Simulation summary

| crystal | symmetry | system | theory | remark | result |
|---|---|---|---|---|---|
| Mo3S4Te2 | Cm | - | r²SCAN+rVV10 | - | hole effective mass m_h* harmonically averaged over directions 0.965 m_e; VRH shear modulus G 33.78 GPa; E_Hill 82.65 GPa; Poisson's ratio (Hill) 0.223 |
| Sb4P2TeS3 | Cm | - | r²SCAN+D3(BJ) | doubtful: the gap is so narrow that the bands may be inverted | hole effective mass m_h* harmonically averaged over directions 0.155 m_e |
| GaBP2 | P3m1 | - | MS0 | - | hole effective mass m_h* harmonically averaged over directions 0.339 m_e |
| Cs2Cu2Cd2Se3S | Cm | - | vdW-DF2 | doubtful | hole effective mass m_h* harmonically averaged over directions 1.109 m_e |
| K2CsCl3 | Immm | - | HSE12 | doubtful | hole effective mass m_h* harmonically averaged over directions 1.478 m_e |
| CoAuK2O4 | Amm2 | - | r2SCAN | doubtful | hole effective mass m_h* harmonically averaged over directions 3.786 m_e |
| tungsten(VI) dichloride dioxide | Cc | free-standing 2D crystal, number of layers: 2 | HSE12s | doubtful | hole effective mass m_h* harmonically averaged over directions 1.862 m_e |
| GaAlCaBa2P4 | Cm | - | TASK | - | hole effective mass m_h* harmonically averaged over directions 0.859 m_e |
| RaCd2P2 | P-3m1 | - | BEEF-vdW | - | hole effective mass m_h* harmonically averaged over directions 0.157 m_e |
| Sn3SiS6 | R3 | - | rev-vdW-DF2 | - | hole effective mass m_h* harmonically averaged over directions 0.913 m_e; mixing energy relative to Si2S3 and Sn2S3 in the R-3 structure -43.55 meV per atom |
| ZnMgSi2O6 | C2/c | - | HSE12 | doubtful | hole effective mass m_h* harmonically averaged over directions 5.138 m_e |
| PtSrTeO6 | P312 | - | HISS | doubtful | hole effective mass m_h* harmonically averaged over directions 3.496 m_e |